Calculated properties

According to r²SCAN, the (001) face of PbTl$_9$Au$_{19}$PdAs$_4$P$_{16}$ (Pm) (slab: large) has a ΔE_H* (r2SCAN) of -0.06 eV, a DFT-r2SCAN CO adsorption energy of -0.49 eV and a r²SCAN adsorption energy difference ΔE_H − ΔE_CO of 0.43 eV.